{"compound": "Ni2Al3", "space_group": "P-3m1", "system": "C trapped at a vacancy of Ni, C next to 4 Al", "method": "r²SCAN", "ħω_min of the three C normal modes (frozen host) [meV]": 39, "second-lowest of the three local vibrational mode energies of C (host atoms fixed) [meV]": 39, "ħω_max of the three C modes (fixed host) [meV]": 63}
{"compound": "Si2Ti", "space_group": "Fddd", "system": "diffusion of interstitial carbon, with a the shortest axis and c the longest, at the highest saddle for diffusion along [100], C next to 3 Si and 2 Ti", "method": "r²SCAN", "lower vibrational energy ħω of C perpendicular to the migration path (host atoms fixed) [meV]": 41, "vibrational quantum of C for the higher of two modes orthogonal to the reaction coordinate (rigid host) [meV]": 80}
{"compound": "AlNi3", "space_group": "Pm-3m", "system": "diffusion of interstitial carbon, at the top of the highest barrier on the 3D diffusion pathway, 4 Ni and 2 Al neighboring C", "method": "r²SCAN", "remark": "run without spin, though r2SCAN would give the crystal moments", "lower vibrational energy ħω of C perpendicular to the migration path (host atoms fixed) [meV]": 48, "vibrational quantum of C for the higher of two modes orthogonal to the reaction coordinate (rigid host) [meV]": 120}
{"compound": "IrSi", "space_group": "Pnma", "system": "diffusion of interstitial carbon, highest TS for 2D diffusion in the (100) plane, C coordination: 2 Si + 2 Ir", "method": "r²SCAN", "lower vibrational energy ħω of C perpendicular to the migration path (host atoms fixed) [meV]": 71, "vibrational quantum of C for the higher of two modes orthogonal to the reaction coordinate (rigid host) [meV]": 95}
{"compound": "ZrN", "space_group": "Fm-3m", "system": "C trapped at a vacancy of N, C next to 6 Zr", "method": "r²SCAN", "ħω_min of the three C normal modes (frozen host) [meV]": 73, "second-lowest of the three local vibrational mode energies of C (host atoms fixed) [meV]": 73, "ħω_max of the three C modes (fixed host) [meV]": 73}